DFT results

compound  symmetry  case  theory  result
tetragonal Pd5ZnP  P4/mmm, tetragonal  As_{P}, sublattice concentration 1/4  r2SCAN meta-GGA  density of states N(E) averaged over approximately EF ± 0.4 eV 0.426 states/eV per atom
tetragonal CaMg4Ag2  P4_2/mnm, tetragonal  -  r2SCAN meta-GGA  calculated energy gap 0.0 eV